First-principles data

At the MACE-MPA-0 (machine-learned potential) level, YMgAl4 (F-43m) shows a lowest optical phonon at the zone centre (negative if imaginary) of 138.2 cm⁻¹.
According to G0W0+BSE, Tl2RbAsF6 (Fm-3m) (on the lattice of Cs2RbAsF6) has a binding energy of the lowest direct exciton of 1.144 eV, an energy of the lowest bright exciton of 3.422 eV, an onset of strong absorption (10 per μm) of 3.296 eV, a reflectance at 589 nm of 8.348 % and a refractive index at 589 nm of 1.813.
At the SevenNet-0 (machine-learned potential) level, MoNbRu4Co2 (Pmm2) shows a lowest optical phonon at the zone centre (negative if imaginary) of 68.31 cm⁻¹.
At the MACE-MPA-0 (machine-learned potential) level, LiScPb2O6 (R3) shows a shear modulus (Hill average) of 51.55 GPa, a Young's modulus (Hill average) of 129.6 GPa, an elastic constant C11 of 164.7 GPa, an elastic constant C12 of 62.59 GPa, an elastic constant C13 of 47.92 GPa and an elastic constant C33 of 156.0 GPa.
At the PET-OMAD-S (machine-learned potential) level, ScIn2S4 (R-3m) (remark: doubtful: it includes the strain energy of another functional's geometry) shows an energy of formation of -0.97 eV per atom.
According to HSE03, Tl2TeCl4Br2 (I4/mmm) has a calculated band gap of 2.75 eV.
At the DD-r2SCANH level, MnTiF6 (Fm-3m) shows a largest spin moment on one atom of 4.682 μB.
At the SevenNet-l3i5 (machine-learned potential) level, PtCu3Al (Imm2) shows a volume of 13.1 Å³ per atom.
At the SevenNet-l3i5 (machine-learned potential) level, Fe3Co3Pt2 (Fmmm) shows a volume of 12.4 Å³ per atom.
According to PBEsol+U, MnSnF6 (P-1) has a net moment of 0.00 μB per atom.
At the DFT (LDA) level, BaNiF6 (R-3m) (+3% biaxial strain in the (0001) plane) shows a volume of 13.1 Å³ per atom.
At the revTPSS level, Ba2HfOS3 (Immm) shows a hole mass (harmonic mean over directions) of 0.628 m_e.
According to MACE-MPA-0 (machine-learned potential), WNb4 (C2/m) has a volume of 17.8 Å³ per atom.
At the hybrid DFT (HSE06) level, CuPtAl12 (R-3) shows a calculated band gap of 0.00 eV.
According to DFT-PBEsol, In5Ga2Sb7 (R3m) has an elastic constant C44 of 19.40 GPa, a Poisson's ratio (Hill average) of 0.293, a Vickers hardness (empirical estimate) of 3.214 GPa, a longitudinal speed of sound in a polycrystal of 3.589 km/s, a transverse speed of sound in a polycrystal of 1.942 km/s and an elastic Debye temperature of 201.4 K.
According to mBEEF, Tl8Al (I4/mmm) (on the lattice of In8Al) has a density of states within about 0.2 eV of the Fermi level of 0.395 states/eV per atom.
According to DFT (r2SCAN), ScNiAl2 (Cmcm) (+3.6% uniaxial strain along [100], other dimensions held) has a reflectance at 589 nm of 54.39 %, a refractive index at 589 nm of 2.947, an extinction coefficient at 589 nm of 3.204, a refractive index at 193 nm of 1.207 and an extinction coefficient at 193 nm of 2.440.
At the DFT-PBEsol level, anatase (TiO2) (-3% biaxial strain in the (001) plane, other dimensions held) shows a mean distance to the nearest neighbour of 1.876 Å, a shortest distance from Ti to its first shell of neighbours of 1.876 Å and a longest distance from Ti to its first shell of neighbours of 1.977 Å.
According to DFT (r2SCAN), B7N3As2Sb2 (R3m) has a density of 5.174 g/cm³, a mean distance to the nearest neighbour of 1.810 Å, a lattice constant a of 3.227 Å, a lattice constant c of 54.54 Å and a mean distance from the N site to its 4 nearest neighbours of 1.830 Å.
At the HSE12 level, SbOBr (P4/nmm) (+3% biaxial strain in the (001) plane) shows a mean electron mass of 0.34 electron masses.
According to r2SCANh, Mg2HgZnSe4 (R3m) (on the lattice of Mg2HgZnS4) has a calculated band gap of 2.00 eV.
At the CHGNet 0.3.0 (machine-learned potential) level, Au2InGa2 (P63/mmc) shows a volume of 21.1 Å³ per atom.
At the HSE03 level, FeSbO4 (I41md) (+2.4% biaxial strain in the (001) plane) (remark: doubtful: the result may have an error that comes from the set-up or the analysis) shows a largest spin moment on one atom of 4.166 μB.
At the DFT (r2SCAN) level, Fe2Co3PtNi2 (Pmm2) shows a bulk modulus of 210 GPa.